Calculated properties

Within MGGAC, MnPt<sub>5</sub> (Cmmm) is found to have a density of states within about 0.2 eV of the Fermi level of 0.660 states/eV per atom, a spin polarisation near the Fermi level of 24.41 % and a largest spin moment on one atom of 4.102 μB.

Within HSE06 hybrid DFT, the (101) surface of SrNi2Ge2 (I4/mmm) (7.6 Å film) is found to have a density of states within about 0.2 eV of the Fermi level of 0.423 states/eV per atom.